DFT results

Formula	Symmetry	Theory	Remark	Formation enthalpy [eV per atom]
tantalum molybdenum silicide TaMo₂Si₄	Amm2, No. 38	LDA	doubtful: it includes the strain energy of another functional's geometry	-0.48
NbNi₄Al₅ intermetallic	P4/mmm, No. 123	r2SCAN+rVV10	-	-0.62
ScPt₂Zn intermetallic	P6₃/mmc, No. 194	PET-OMAD-S (machine-learned potential)	-	-0.90
LaRh₂B₂N	I4/mmm, No. 139	PET-OMat-S (machine-learned potential)	-	-0.99
scandium zirconium phosphide ScZrP₂	R3̄m, No. 166	PET-OMAD-S (machine-learned potential)	-	-1.53
Al₅GaP₄As₂	Cm, No. 8	r2SCAN	-	-0.67
CaTiF6	Fm-3m	PBEsol	-	-3.67
MgPd8	I4/mmm	r2SCAN	-	-0.24
LaRhGa₃ intermetallic	I4mm, No. 107	r2SCAN	-	-0.77
Fe7InC2	Fm-3m	SevenNet-l3i5 (machine-learned potential)	-	0.04
Sr₃PtAl₃Sn₂ intermetallic	P6̄2m, No. 189	r2SCAN	-	-0.63
Cd₂Zn₈Se₇STe₂	C2, No. 5	PBEsol	-	-0.58
Sc₈Ni₆InSn intermetallic	P2/m, No. 10	OFR2	doubtful: it includes the strain energy of another functional's geometry	-0.47
La2PdIn2	C2/m	PET-OMat-S (machine-learned potential)	-	-0.62
HfNbSeSTe₂	P1, No. 1	HSE06+D3(BJ)	doubtful: it includes the strain energy of another functional's geometry	-0.99
CaEuPBr	P2/m, No. 10	r2SCAN	-	-1.85
HfRhNiZn intermetallic	I4̄m2, No. 119	MACE-MPA-0 (machine-learned potential)	-	-0.60
SrAl intermetallic	R3̄m, No. 166	r2SCAN-L	doubtful: it includes the strain energy of another functional's geometry	-0.26
CsRbIn2Br4	C2	WC	doubtful: it includes the strain energy of another functional's geometry	-1.26
hafnium zirconium sulfide HfZrS₄	Cm, No. 8	PET-OMAD-S+D3(BJ) (machine-learned potential)	-	-1.70
hafnium iron platinum antimonide Hf₂FePtSb₂	I4̄2d, No. 122	PET-OMat-S (machine-learned potential)	-	-0.72
tantalum niobium molybdenum arsenide TaNb₂MoAs₈	Pm, No. 6	r2SCAN	-	-0.50
barium cobalt silicide BaCoSi₂	Pmmn, No. 59	HSE06	doubtful: it includes the strain energy of another functional's geometry	-0.34
barium iron selenide BaFe₂Se₄	I4/m, No. 87	PBEsol	not the ground state; doubtful	-0.72